DFT results

crystal	space group	theory	result	lab value
hexagonal Ac3UO6Cl3	P6_3/m	r2SCAN	dNN(U–O) 2.10 Å; dNN(Ac–O) 2.53 Å; dNN(Ac–Cl) 3.15 Å	-
orthorhombic Hf3NiIr2Zn2Al	Amm2	r2SCAN	main component Vzz of the EFG tensor at Ni 2.91 ×10²¹ V/m²; nickel electric field gradient (EFG) asymmetry parameter 0.33; modulus of the nickel nuclear quadrupole coupling e²Qq/h 11.4 MHz; Ni NQR frequency ν_NQR (highest line) 5.80 MHz; main component Vzz of the EFG tensor at Zn 2.22 ×10²¹ V/m²; zinc electric field gradient (EFG) asymmetry parameter 0.18	-
orthorhombic Si	Cmcm	r2SCAN	hole mass parallel to the c-axis 0.83 m₀; hole effective mass along the b axis 1.1 m₀; hole effective mass along a 1.9 m₀	Si (Fd-3m): hole mass = 0.54 m_e; Si (phase not stated): hole mass = 0.16 m_e (smallest effective mass)
paramontroseite VO2	-	r²SCAN+U	imaginary dielectric function ε2 (interband only) at 0.5 eV 7.0; imaginary dielectric function ε2 (interband only) at 0.75 eV 8.6; imaginary dielectric function ε2 (interband only) at 1 eV 16; imaginary dielectric function ε2 (interband only) at 1.25 eV 13; imaginary dielectric function ε2 (interband only) at 1.5 eV 6.9; imaginary dielectric function ε2 (interband only) at 2 eV 1.5	-
orthorhombic CrN	Cmcm	r2SCAN	average Bader charge of Cr 1.56 e; average Bader charge of N -1.56 e	-
orthorhombic CuInZrS3	Cmcm	HSE06	calculated minimum direct band gap 1.15 eV; calculated SOC-corrected band gap 1.14 eV	-
Ba2GaSe4	P21/m	r²SCAN+rVV10	dNN(Ga–Se) 2.36 Å; dNN(Ba–Se) 3.23 Å	-
monoclinic C12H8FeN10	C2/m	r²SCAN+rVV10	elastic constant C44 1.1 GPa; elastic constant C55 9.0 GPa; elastic constant C66 0.7 GPa; elastic constant C15 0.2 GPa; elastic constant C25 5.9 GPa; elastic constant C35 5.1 GPa	-